DFT results

Ca4Al6O12(O2) (Fmm2) by HSE06 => ΔH<sub>f</sub> -3.02 eV/atom
rutile iron dioxide by r2SCAN => mass density 4.94 g cm⁻³, ΔE vs. competing phases -11 meV atom⁻¹, cohesive energy 4.87 eV/atom
SnMoO4 (P213) by r2SCAN+U+rVV10, with faces that a learned potential relaxed and DFT didn't => formation energy of a 5 nm nanoparticle from MLIP-relaxed slabs (no DFT relaxation) -1.736 eV/atom
Zn<sub>3</sub>Cu<sub>2</sub>Ni<sub>2</sub>Ge (R-3m) by r2SCAN+rVV10 => magnetization M 0.00 μB/atom
SrLaInSeS3 (Pnma) by r2SCAN+rVV10 => mean atomic volume 25.2 Å^3/atom
gadolinium thiophosphate (I4<sub>1</sub>/acd) by HSE06 => calculated minimum direct band gap 3.30 eV
Zr<sub>2</sub>AcN<sub>3</sub> (P6<sub>3</sub>mc) by r2SCAN => elongation of the equilibrium morphology 1, flatness of the equilibrium crystal habit 1.01, dominant facet family's share of the equilibrium crystal shape (ECS) area 43 %, Wulff-shape surface energy Σγ_hkl A<sub>hkl</sub>/ΣA_hkl 1.38 J/m², E<sub>f</sub> of a 5 nm nanoparticle -1.454 eV/atom, sphericity of the Wulff shape 0.94
NiScBC (P4/nmm) by r2SCAN => ΔH<sub>f</sub> -0.63 eV/atom
NbCsB<sub>2</sub>O<sub>6</sub> (Pmn2<sub>1</sub>) by r2SCAN => self-trapping energy for holes 0.88 eV, depth of the hole polaron level 2.52 eV
Be<sub>3</sub>Zn<sub>4</sub>H<sub>4</sub>Te<sub>5</sub> (P1) by r2SCAN+rVV10 => mean atomic volume 20.0 Å^3/atom
PbZn<sub>2</sub>Si<sub>6</sub>As<sub>8</sub> (P4<sub>3</sub>32) by HSE06 => calculated minimum direct band gap 1.23 eV, calculated band gap with SOC 1.02 eV
Sr<sub>3</sub>Si<sub>2</sub>O<sub>7</sub> (P2<sub>1</sub>/c) by r2SCAN => rigidity modulus 41 GPa, elastic modulus (E) 104 GPa
Lu<sub>2</sub>BaO<sub>4</sub> (Pnma) by r2SCAN => B<sub>0</sub> 135 GPa
BaCu2O4 (Cmmm) by r2SCAN+U => ΔH<sub>f</sub> -1.43 eV/atom
Ta<sub>8</sub>BaC<sub>8</sub>(001) (P-42m) by r2SCAN (remark: perhaps lowered by a distortion) => surface energy σ 0.51 J/m²
HfBaN<sub>2</sub> (P4/nmm) by r2SCAN+rVV10 => rigidity modulus 45 GPa, elastic modulus (E) 120 GPa